Simulation summary

According to LDA, Ge4SSe3 (Cm) has a hole mass (harmonic mean over directions) of 1.347 m_e.

At the LDA level, 2H-SiC (P63mc) (+0.75% biaxial strain parallel to (0001)) shows a hole mass (harmonic mean over directions) of 0.624 m_e, an energy relative to the unstrained cell of 2.196 meV/atom and a mean in-plane stress, positive in tension of 4.509 GPa. As measured, unstrained SiC (6H, P63mc) has a hole mass of 1 m_e (single overall value).

According to PBEsol, fluorite TiO2 (Fm-3m) has a hole mass (harmonic mean over directions) of 0.578 m_e. When TiO2 (anatase, I41/amd) is measured, the hole mass is 0.8 m_e.

According to PBE, PbSnO3 (R32) has a hole mass (harmonic mean over directions) of 1.044 m_e.

At the rev-vdW-DF2 level, AsI3 (R-3) (uniaxially strained by +2% along [1-100], zero transverse strain) (remark: doubtful) shows a hole mass (harmonic mean over directions) of 0.864 m_e.

At the GLLB-SC level, Sr2MgWO6 (I4/m) (remark: doubtful) shows a hole mass (harmonic mean over directions) of 2.198 m_e.

At the LDA level, a 2D sheet of ZrNBr shows a hole mass (harmonic mean over directions) of 1.541 m_e.

According to LDA, Li2TaSbN4 (C2/m) (remark: doubtful) has a hole mass (harmonic mean over directions) of 1.280 m_e.